First-principles data

| Formula | System | Method | Remark | Lowest removal energy found among the sites, with any ligands supplied by the surface [eV] |
|---|---|---|---|---|
| originally bare NbN(100) in which 5.2 N per nm² were replaced by 3 Cl apiece | removal of one surface atom as NbCl5(g), simulation cell with a 0.78 nm² cross-section parallel to the surface | r²SCAN+rVV10 | not checked against measurements; a rebuilt layer, which a real surface needn't reach; an upper bound; r2SCAN+rVV10's magnetism here may be an artefact; the slab may be too thin | 4.44 |
| 8.2 Cl atoms nm⁻² on initially bare CoSi$_{2}$(111) ending in a Si-Co-Si trilayer | removal of one surface atom as SiCl4(g), simulation cell with a 1.10 nm² cross-section parallel to the surface | RPBE//r²SCAN+rVV10 | not checked against measurements; an upper bound | 1.96 |
| I-covered InP(110) at a coverage of 12.2 I atoms/nm², starting from the clean surface | removal of one surface atom as InI3(g), simulation cell with a 1.47 nm² cross-section parallel to the surface | r²SCAN+rVV10 | not checked against measurements; a lower structure may exist; a rebuilt layer, which a real surface needn't reach; an upper bound | 1.64 |
| Br adsorbed on clean Rh(100), coverage 3.5 nm⁻² | removal of one surface atom as RhBr3(g), simulation cell with a 1.15 nm² cross-section parallel to the surface | r²SCAN+rVV10 | not checked against measurements; an upper bound; its electronic state is in doubt | 9.26 |
| F/H-terminated GaN(10$\bar{1}$0) (F on every top Ga, H on every top N) with 6.1 HF nm⁻² adsorbed | removal of one surface atom as GaF3(g), simulation cell with a 0.99 nm² cross-section parallel to the surface | r²SCAN+rVV10 | not checked against measurements; a rebuilt layer, which a real surface needn't reach; an upper bound | 2.37 |
| diamond(100)-(2×1), with one H on each dimer atom, after replacing 4.0 H per nm² by Br | removal of one surface atom as CBr2(g), simulation cell with a 1.01 nm² cross-section parallel to the surface | rev-vdW-DF2//r²SCAN+rVV10 | not checked against measurements; an upper bound | 9.77 |
| pristine 4H-SiC(11$\bar{2}$0) slab after HF adsorption at 11.2 per nm² | removal of one surface atom as CF4(g), simulation cell with a 1.07 nm² cross-section parallel to the surface | r²SCAN+rVV10 | not checked against measurements; a rebuilt layer, which a real surface needn't reach; an upper bound | 10.49 |
| fluorinated anatase TiO$_{2}$(001) with 4.7 terminal F/nm², after 2:1 F-for-O substitution at 0.8 O/nm² | removal of one surface atom as TiF4(g), simulation cell with a 1.28 nm² cross-section parallel to the surface | HSE06//r²SCAN+rVV10 | not checked against measurements; a rebuilt layer, which a real surface needn't reach; an upper bound | 4.28 |
| mixed Cl/F-terminated Ge(100)-(2×1), made from the one-Cl-per-dimer-atom surface by replacing 3.1 Cl per nm² with F | removal of one surface atom as GeF(g), simulation cell with a 1.28 nm² cross-section parallel to the surface | rev-vdW-DF2//r²SCAN+rVV10 | not checked against measurements; an upper bound | 3.62 |
| S adsorbed on clean Ru(10$\bar{1}$0), coverage 8.7 nm⁻² | removal of one surface atom as Ru(g), simulation cell with a 0.92 nm² cross-section parallel to the surface | r²SCAN+rVV10 | not checked against measurements; an upper bound; r2SCAN+rVV10's magnetism here may be an artefact | 8.88 |
| initially bare Pd(111), after adsorbing 15.3 O per nm² | removal of one surface atom as PdO(g), 0.79 nm² cell | RPBE//r²SCAN+rVV10 | not checked against measurements; a rebuilt layer, which a real surface needn't reach; an upper bound; its electronic state is in doubt; r2SCAN+rVV10's magnetism here may be an artefact | 3.22 |
| bare Ta(110) | removal of one surface atom as Ta(g), 0.92 nm² cell | rev-vdW-DF2//r²SCAN+rVV10 | not checked against measurements; an upper bound | 9.70 |
| O-covered buckled-dimer Si$_{0.5}$Ge$_{0.5}$(100)-p(2×2) (19.6 O per nm², starting from the bare surface) | removal of one surface atom as Ge(g), simulation cell with a 1.23 nm² cross-section parallel to the surface | r²SCAN+rVV10 | not checked against measurements; a rebuilt layer, which a real surface needn't reach; an upper bound; one random arrangement of the alloy | 4.10 |
| O-precovered Mo(110) (θ_O = 0.5 ML, 2×1, threefold hollows) after Cl adsorption to a coverage of 10.7 nm⁻² | removal of one surface atom as MoO2Cl2(g), simulation cell with a 1.12 nm² cross-section parallel to the surface | r²SCAN+rVV10 | not checked against measurements; a rebuilt layer, which a real surface needn't reach; an upper bound | 3.09 |
| Cl adsorbed on clean Au(111), coverage 1.1 nm⁻² | removal of one surface atom as AuCl(g), simulation cell with a 0.87 nm² cross-section parallel to the surface | r²SCAN+rVV10 | not checked against measurements; an upper bound | 4.15 |
| originally bare cubic-phase TaN(100) in which 7.8 N per nm² were replaced by 3 F apiece | removal of one surface atom as NF3(g), simulation cell with a 0.77 nm² cross-section parallel to the surface | r²SCAN+rVV10 | not checked against measurements; a rebuilt layer, which a real surface needn't reach; an upper bound; r2SCAN+rVV10's magnetism here may be an artefact; the slab may be too thin; the starting surface has a lower form | 16.15 |
| Cl-substituted OH/Si(111) (one OH atop each outermost Si, 7.8 OH per nm² replaced) | removal of one surface atom as SiCl(g), simulation cell with a 1.15 nm² cross-section parallel to the surface | RPBE//r²SCAN+rVV10 | not checked against measurements; an upper bound | 4.87 |
| initially bare Ir(111), after adsorbing 15.7 O per nm² | removal of one surface atom as IrO(g), 0.76 nm² cell | rev-vdW-DF2//r²SCAN+rVV10 | not checked against measurements; a rebuilt layer, which a real surface needn't reach; an upper bound | 6.44 |
| I adsorbed on clean Al(100), coverage 6.3 nm⁻² | removal of one surface atom as AlI(g), simulation cell with a 1.27 nm² cross-section parallel to the surface | rev-vdW-DF2//r²SCAN+rVV10 | not checked against measurements; a rebuilt layer, which a real surface needn't reach; an upper bound | 2.10 |
| fluorinated β-Ga$_{2}$O$_{3}$(010) in a reconstructed form, with terminal F and bridging F, after 2.2 O nm⁻² were each exchanged for 2 F | removal of one surface atom as GaF3(g), simulation cell with a 1.37 nm² cross-section parallel to the surface | r²SCAN+rVV10 | not checked against measurements; a rebuilt layer, which a real surface needn't reach; an upper bound | 4.74 |
| N adsorbed on clean Ag(111), coverage 6.9 nm⁻² | removal of one surface atom as Ag(g), simulation cell with a 0.86 nm² cross-section parallel to the surface | r²SCAN+rVV10 | not checked against measurements; a rebuilt layer, which a real surface needn't reach; an upper bound | 4.02 |
| O-covered ZrN(100) at a coverage of 28.6 O atoms/nm², starting from the clean surface | removal of one surface atom as ZrO2(g), simulation cell with a 0.84 nm² cross-section parallel to the surface | RPBE//r²SCAN+rVV10 | not checked against measurements; a rebuilt layer, which a real surface needn't reach; an upper bound; its electronic state is in doubt; the slab may be too thin | 7.66 |
| F adsorbed on clean Nb(110), coverage 26.1 nm⁻² | removal of one surface atom as NbF3(g), simulation cell with a 0.92 nm² cross-section parallel to the surface | r²SCAN+rVV10 | not checked against measurements; a rebuilt layer, which a real surface needn't reach; an upper bound | 4.81 |
| initially bare α-Al2O3(1-102), after replacing 6.6 O per nm² by 2 F each | removal of one surface atom as AlF3(g), 1.22 nm² cell | r²SCAN+rVV10 | not checked against measurements; a rebuilt layer, which a real surface needn't reach; an upper bound | 4.37 |
| amorphous Si$_{2}$N$_{2}$O functionalized with 1.7 NH$_{2}$, 3.4 OH and 3.4 NH nm⁻², plus 0.8 adsorbed HF nm⁻² | removal of one surface atom as H2O(g), simulation cell with a 1.18 nm² cross-section parallel to the surface | RPBE//r²SCAN+rVV10 | not checked against measurements; a rebuilt layer, which a real surface needn't reach; an upper bound; one patch of a glass that a learned potential made; the starting surface has a lower form | 3.03 |
| W(110), with half a layer of O in threefold hollows (2×1), after adsorbing 10.6 F per nm² | removal of one surface atom as WF5(g), 1.13 nm² cell | r²SCAN+rVV10 | not checked against measurements; a rebuilt layer, which a real surface needn't reach; an upper bound | 2.32 |
| (101) surface of α-cristobalite SiO$_{2}$ at an initial F coverage of 4.9 nm⁻², after substitution of 2 F for each of 1.8 O atoms per nm² | removal of one surface atom as SiF4(g), simulation cell with a 1.63 nm² cross-section parallel to the surface | r²SCAN+rVV10 | not checked against measurements; an upper bound | 2.31 |
| F-covered GaAs(110) at a coverage of 13.3 F atoms/nm², starting from the clean surface | removal of one surface atom as GaF3(g), simulation cell with a 1.35 nm² cross-section parallel to the surface | rev-vdW-DF2//r²SCAN+rVV10 | not checked against measurements; a rebuilt layer, which a real surface needn't reach; an upper bound | 1.76 |
| fluorinated monoclinic HfO$_{2}$(001) carrying 7.6 μ-F per nm², after 7.6 HF per nm² have adsorbed | removal of one surface atom as H2O(g), simulation cell with a 1.05 nm² cross-section parallel to the surface | rev-vdW-DF2//r²SCAN+rVV10 | not checked against measurements; a rebuilt layer, which a real surface needn't reach; an upper bound; the starting surface has a lower form | 0.94 |
| initially adsorbate-free monoclinic WO$_{3}$(001) after uptake of 1.8 HBr per nm² | removal of one surface atom as WO2Br2(g), simulation cell with a 1.08 nm² cross-section parallel to the surface | r²SCAN+rVV10 | not checked against measurements; an upper bound | 4.48 |
| tetragonal SrTiO$_{3}$(001) surface with SrO termination, bare to begin with, plus 7.4 adsorbed HCl per nm² | removal of one surface atom as H2O(g), simulation cell with a 1.21 nm² cross-section parallel to the surface | RPBE//r²SCAN+rVV10 | not checked against measurements; a rebuilt layer, which a real surface needn't reach; an upper bound | 0.68 |
| initially pristine (10$\bar{1}$0) surface of β-Si$_{3}$N$_{4}$ in which 2.3 nitrogen atoms per nm² have each been exchanged for 3 Cl | removal of one surface atom as SiCl4(g), simulation cell with a 1.32 nm² cross-section parallel to the surface | RPBE//r²SCAN+rVV10 | not checked against measurements; a rebuilt layer, which a real surface needn't reach; an upper bound | 4.62 |